DFT results

HSE06 with spin-orbit coupling where it matters gives TlBiSe2 [R-3m] a CBM effective mass of 0.14 m₀.